First-principles data

[r²SCAN0] PtTiSr2O6 in I4/m: volume = 11.8 Å³ per atom
[GGA-PBEsol] Co4WTa in Cmmm: volume = 12.3 Å³ per atom